Calculated properties

When a P monomer on Ag(111) is calculated with transition-state theory on PBEsol with r²SCAN+rVV10's prefactor (remark: the same calculation in r2SCAN+rVV10 missed its lab check on barriers), the rate per path of hopping in the easiest direction (25 °C) is 1.8e+10 s⁻¹, the rate per path of hopping in the easiest direction (100 °C) is 5.4e+10 s⁻¹ and the rate per path of hopping in the easiest direction (250 °C) is 1.9e+11 s⁻¹.

When an isolated Au adatom on strained Mo(110) (in-plane ε$_{xx}$ = ε$_{yy}$ = −1.5%) is calculated with transition-state theory on RPBE with r²SCAN+rVV10's prefactor (remark: not checked against measurements; only a scale, as the barrier is under 3 kT), the rate per path of hopping in the easiest direction (400 °C) is 3.1e+10 s⁻¹.

When a single ruthenium adatom supported on monolayer PtSe$_2$ in the 1T phase is calculated with transition-state theory on HSE06//r²SCAN+rVV10 (remark: the same calculation in r2SCAN+rVV10 missed its lab check on barriers; may depend on the cell and k-mesh; the prefactor is assumed, and may be tenfold off), the rate per path of hopping in the easiest direction (25 °C) is 1.0 s⁻¹, the rate per path of hopping in the easiest direction (100 °C) is 480 s⁻¹, the rate per path of hopping in the easiest direction (250 °C) is 570000 s⁻¹ and the rate per path of hopping in the easiest direction (400 °C) is 3.1e+07 s⁻¹.

We ran transition-state theory on PBEsol with r²SCAN+rVV10's prefactor on an individual germanium atom adsorbed on Si(111) whose outermost atoms are each terminated by one fluorine atom (remark: the same calculation in r2SCAN+rVV10 missed its lab check on barriers; the adatom is metastable, as it's lower once it enters or rearranges the surface; an idealized termination) and found that its rate per path of hopping in the easiest direction (25 °C) is 9.4e+08 s⁻¹, its rate per path of hopping in the easiest direction (100 °C) is 4.2e+09 s⁻¹, its rate per path of hopping in the easiest direction (250 °C) is 2.4e+10 s⁻¹ and its rate per path of hopping in the easiest direction (400 °C) is 6.1e+10 s⁻¹.

When a Fe monomer on Pd(111) is calculated with transition-state theory on RPBE with PBEsol's prefactor (remark: the same calculation in r2SCAN+rVV10 missed its lab check on barriers; the slab's magnetism may be an artefact; only a scale, as the barrier is under 3 kT), the rate per path of hopping in the easiest direction (250 °C) is 1.6e+11 s⁻¹ and the rate per path of hopping in the easiest direction (400 °C) is 3.2e+11 s⁻¹.

We ran transition-state theory on RPBE with r²SCAN+rVV10's prefactor on a Zn monomer on Os(0001) (remark: the same calculation in r2SCAN+rVV10 missed its lab check on barriers; only a scale, as the barrier is under 3 kT) and found that its rate per path of hopping in the easiest direction (250 °C) is 2.2e+11 s⁻¹ and its rate per path of hopping in the easiest direction (400 °C) is 3.6e+11 s⁻¹.

When a single platinum adatom supported on monolayer SnS$_2$ in the 1T phase is calculated with transition-state theory on HSE06//r²SCAN+rVV10 with r²SCAN+rVV10's prefactor (remark: the same calculation in r2SCAN+rVV10 missed its lab check on barriers), the rate per path of hopping in the easiest direction (25 °C) is 1.5e-18 s⁻¹, the rate per path of hopping in the easiest direction (100 °C) is 2.1e-12 s⁻¹, the rate per path of hopping in the easiest direction (250 °C) is 2.2e-05 s⁻¹ and the rate per path of hopping in the easiest direction (400 °C) is 0.17 s⁻¹.

When one W adatom on strained Au(111) (ε$_{xx}$ = ε$_{yy}$ = +1.5%) is calculated with transition-state theory on r²SCAN+rVV10 (remark: not checked against measurements; the adatom is metastable, as it's lower once it enters or rearranges the surface), the rate per path of hopping in the easiest direction (25 °C) is 6.6e+10 s⁻¹.

We ran transition-state theory on r²SCAN+rVV10 on a single W adatom on monolayer h-BN under 3% of biaxial tension (remark: this method missed its lab check on barriers; functionals disagree on its spin; the prefactor is assumed, and may be tenfold off; only a scale, as the barrier is under 3 kT) and found that its rate per path of hopping in the easiest direction (25 °C) is 4.6e+12 s⁻¹, its rate per path of hopping in the easiest direction (100 °C) is 6.1e+12 s⁻¹, its rate per path of hopping in the easiest direction (250 °C) is 9.1e+12 s⁻¹ and its rate per path of hopping in the easiest direction (400 °C) is 1.2e+13 s⁻¹.

We ran transition-state theory on RPBE with PBEsol's prefactor on a lone Co adatom on two epitaxial Ag monolayers strained to the in-plane lattice of the underlying Pt(111) (remark: not checked against measurements; the added element's arrangement is assumed; only a scale, as the barrier is under 3 kT) and found that its rate per path of hopping in the easiest direction (25 °C) is 1.5e+12 s⁻¹, its rate per path of hopping in the easiest direction (100 °C) is 1.6e+12 s⁻¹, its rate per path of hopping in the easiest direction (250 °C) is 1.8e+12 s⁻¹ and its rate per path of hopping in the easiest direction (400 °C) is 1.9e+12 s⁻¹.

When a Ni monomer on bare InP(110) is calculated with transition-state theory on r²SCAN+rVV10 (remark: this method missed its lab check on barriers; the adatom is metastable, as it's lower once it enters or rearranges the surface; it lies within the top layers, so is no ordinary adatom), the rate per path of hopping in the easiest direction (25 °C) is 1300 s⁻¹, the rate per path of hopping in the easiest direction (100 °C) is 110000 s⁻¹, the rate per path of hopping in the easiest direction (250 °C) is 1.6e+07 s⁻¹ and the rate per path of hopping in the easiest direction (400 °C) is 2.6e+08 s⁻¹.

When an Au monomer on Zn(0001) is calculated with transition-state theory on r²SCAN+rVV10 (remark: this method missed its lab check on barriers; only a scale, as the barrier is under 3 kT), the rate per path of hopping in the easiest direction (250 °C) is 8.9e+10 s⁻¹ and the rate per path of hopping in the easiest direction (400 °C) is 1.6e+11 s⁻¹.

We ran transition-state theory on PBEsol with r²SCAN+rVV10's prefactor on a single F adatom on 1L-MoTe$_2$ (remark: the same calculation in r2SCAN+rVV10 missed its lab check on barriers; only a scale, as the barrier is under 3 kT) and found that its rate per path of hopping in the easiest direction (400 °C) is 6.8e+11 s⁻¹.

When a Pt monomer on bare NiAl(110) is calculated with transition-state theory on RPBE with r²SCAN+rVV10's prefactor (remark: the same calculation in r2SCAN+rVV10 missed its lab check on barriers), the rate per path of hopping in the easiest direction (25 °C) is 48000 s⁻¹, the rate per path of hopping in the easiest direction (100 °C) is 1.6e+06 s⁻¹, the rate per path of hopping in the easiest direction (250 °C) is 9.1e+07 s⁻¹ and the rate per path of hopping in the easiest direction (400 °C) is 8.4e+08 s⁻¹.

When a single Nb adatom on Cu(100) is calculated with transition-state theory on RPBE with r²SCAN+rVV10's prefactor (remark: the same calculation in r2SCAN+rVV10 missed its lab check on barriers), the rate per path of hopping in the easiest direction (25 °C) is 3700 s⁻¹, the rate per path of hopping in the easiest direction (100 °C) is 230000 s⁻¹, the rate per path of hopping in the easiest direction (250 °C) is 2.5e+07 s⁻¹ and the rate per path of hopping in the easiest direction (400 °C) is 3.4e+08 s⁻¹.

We ran transition-state theory on RPBE with r²SCAN+rVV10's prefactor on a Zn monomer on Rh(100) (remark: the same calculation in r2SCAN+rVV10 missed its lab check on barriers) and found that its rate per path of hopping in the easiest direction (25 °C) is 12000 s⁻¹, its rate per path of hopping in the easiest direction (100 °C) is 640000 s⁻¹, its rate per path of hopping in the easiest direction (250 °C) is 5.7e+07 s⁻¹ and its rate per path of hopping in the easiest direction (400 °C) is 6.9e+08 s⁻¹.

When a single Al adatom on Ir(111) under 3% of biaxial compression is calculated with transition-state theory on r²SCAN+rVV10 (remark: not checked against measurements), the rate per path of hopping in the easiest direction (25 °C) is 3e+09 s⁻¹, the rate per path of hopping in the easiest direction (100 °C) is 1.3e+10 s⁻¹, the rate per path of hopping in the easiest direction (250 °C) is 6.7e+10 s⁻¹ and the rate per path of hopping in the easiest direction (400 °C) is 1.7e+11 s⁻¹.

When a single cobalt adatom supported on monolayer HfSe$_2$ in the 1T phase is calculated with transition-state theory on r²SCAN+rVV10 (remark: this method missed its lab check on barriers; may depend on the cell and k-mesh; assumes that the spin changes freely along the path; functionals disagree on its spin), the rate per path of hopping in the easiest direction (25 °C) is 0.62 s⁻¹, the rate per path of hopping in the easiest direction (100 °C) is 240 s⁻¹, the rate per path of hopping in the easiest direction (250 °C) is 220000 s⁻¹ and the rate per path of hopping in the easiest direction (400 °C) is 9.4e+06 s⁻¹.

We ran transition-state theory on RPBE on a single Co adatom on Al(111) with Bi in a quarter of its top layer (remark: not checked against measurements; the adatom is metastable, as it's lower once it enters or rearranges the surface; the adatom is partly embedded, or the surface buckles under it; the added element's arrangement is assumed; the prefactor is assumed, and may be tenfold off) and found that its rate per path of hopping in the easiest direction (25 °C) is 15000 s⁻¹, its rate per path of hopping in the easiest direction (100 °C) is 1e+06 s⁻¹, its rate per path of hopping in the easiest direction (250 °C) is 1.3e+08 s⁻¹ and its rate per path of hopping in the easiest direction (400 °C) is 2.1e+09 s⁻¹.

When a single Sb adatom on monolayer WSe2 is calculated with transition-state theory on r²SCAN+rVV10 (remark: this method missed its lab check on barriers; only a scale, as the barrier is under 3 kT), the rate per path of hopping in the easiest direction (25 °C) is 2.7e+11 s⁻¹, the rate per path of hopping in the easiest direction (100 °C) is 2.9e+11 s⁻¹, the rate per path of hopping in the easiest direction (250 °C) is 3.2e+11 s⁻¹ and the rate per path of hopping in the easiest direction (400 °C) is 3.4e+11 s⁻¹.

When an Ir monomer on Re(0001) is calculated with transition-state theory on r²SCAN+rVV10 (remark: this method missed its lab check on barriers), the rate per path of hopping in the easiest direction (25 °C) is 2.9 s⁻¹, the rate per path of hopping in the easiest direction (100 °C) is 740 s⁻¹, the rate per path of hopping in the easiest direction (250 °C) is 410000 s⁻¹ and the rate per path of hopping in the easiest direction (400 °C) is 1.4e+07 s⁻¹.

When a single Hf adatom on a clean TiN(111) slab terminated by Ti is calculated with transition-state theory on RPBE with rev-vdW-DF2's prefactor (remark: the same calculation in r2SCAN+rVV10 missed its lab check on barriers; the program warned about an electronic state; the slab's magnetism may be an artefact), the rate per path of hopping in the easiest direction (25 °C) is 3.8e+09 s⁻¹, the rate per path of hopping in the easiest direction (100 °C) is 1.2e+10 s⁻¹ and the rate per path of hopping in the easiest direction (250 °C) is 4.4e+10 s⁻¹.

We ran transition-state theory on PBEsol with r²SCAN+rVV10's prefactor on a single Al adatom on monolayer MoSe2 (remark: the same calculation in r2SCAN+rVV10 missed its lab check on barriers; the program warned about an electronic state) and found that its rate per path of hopping in the easiest direction (25 °C) is 2.1e+08 s⁻¹, its rate per path of hopping in the easiest direction (100 °C) is 1.6e+09 s⁻¹, its rate per path of hopping in the easiest direction (250 °C) is 1.8e+10 s⁻¹ and its rate per path of hopping in the easiest direction (400 °C) is 6.6e+10 s⁻¹.

We ran transition-state theory on r²SCAN+rVV10 on a single Ru adatom on Ru(0001) at an S coverage of 0.25 ML (remark: not checked against measurements; functionals disagree on its spin; the added element's arrangement is assumed; the prefactor is assumed, and may be tenfold off) and found that its rate per path of hopping in the easiest direction (25 °C) is 130 s⁻¹, its rate per path of hopping in the easiest direction (100 °C) is 23000 s⁻¹, its rate per path of hopping in the easiest direction (250 °C) is 8.9e+06 s⁻¹ and its rate per path of hopping in the easiest direction (400 °C) is 2.6e+08 s⁻¹.